Computed values

Compound; Space group; System; Functional; Result
monoclinic C3 N4 Zr8; C2/m, #12; -; r2SCAN meta-GGA; mean atomic volume 13 A^3/atom
tetragonal strontium orthogermanate (Sr₂GeO₄); I4/mmm, #139; (001) slab; r²SCAN+U; ionisation energy 3.9 eV